Simulation summary

Y2Rh5P2 (space group P4/mmm), neutral Rh vacancy (14-fold site), 36-atom cell; r2SCAN; average outward movement of the atoms coordinating the defect site 0.005 angstrom; largest host-atom relaxation distance 0.028 angstrom
chromium nickel telluride CrNi3Te4 (space group P-43m), neutral Ni antisite on the Cr site (Ni_Cr), 32-atom host supercell; PBEsol; average outward movement of the atoms coordinating the defect site -0.014 angstrom; largest host-atom relaxation distance 0.029 angstrom
potassium manganese oxide K3Mn2O8 (space group R-3m), neutral O-site vacancy (V_O) (2-fold site), 26-atom host supercell; r2SCAN; average outward movement of the atoms coordinating the defect site 0.342 angstrom; largest host-atom relaxation distance 0.342 angstrom
Al2Ga6N7P (space group P3m1), neutral N-site vacancy (V_N) (site 4 of 7), 48-atom host supercell; r2SCAN; average outward movement of the atoms coordinating the defect site -0.092 angstrom; largest host-atom relaxation distance 0.134 angstrom
Pd4Hf3Ge2Si2 (space group C2/m), neutral Pd-site vacancy (V_Pd), 33-atom host supercell; r2SCAN; average outward movement of the atoms coordinating the defect site -0.088 angstrom; largest host-atom relaxation distance 0.216 angstrom
AlSCl (space group P2_1/m), neutral Cl-site vacancy (V_Cl), 48-atom host supercell; r2SCAN+D3(BJ); average outward movement of the atoms coordinating the defect site -0.119 angstrom; largest host-atom relaxation distance 0.119 angstrom
copper antimonide Cu11Sb3 (space group Pm), neutral Cu-site vacancy (V_Cu) (site 4 of 11), 28-atom host supercell; r2SCAN; average outward movement of the atoms coordinating the defect site -0.014 angstrom; largest host-atom relaxation distance 0.174 angstrom
antiperovskite InLa3O, neutral La-site vacancy (V_La), 40-atom host supercell; r2SCAN; average outward movement of the atoms coordinating the defect site 0.023 angstrom; largest host-atom relaxation distance 0.136 angstrom
VSr3Si2O8 (space group P-3m1), neutral vanadium antisite on the Si site, 42-atom host supercell; r2SCAN; average outward movement of the atoms coordinating the defect site 0.156 angstrom; largest host-atom relaxation distance 0.214 angstrom
ordered Ta0.5Nb0.5Al (space group P4/mmm), neutral Nb-site vacancy (V_Nb), 32-atom host supercell; r2SCAN; average outward movement of the atoms coordinating the defect site -0.034 angstrom; largest host-atom relaxation distance 0.046 angstrom
magnesium tantalum manganese nitride Mg4Ta3MnN8 (space group R-3m), neutral Mg antisite on the Ta site (Mg_Ta), 32-atom host supercell; r2SCAN; average outward movement of the atoms coordinating the defect site 0.055 angstrom; largest host-atom relaxation distance 0.102 angstrom
Zr3PdZn8 intermetallic (space group Cm), neutral Zr-site vacancy (V_Zr) (next to 3 Pd, 12 Zn and 1 Zr), 36-atom host supercell; r2SCAN; average outward movement of the atoms coordinating the defect site -0.007 angstrom; largest host-atom relaxation distance 0.170 angstrom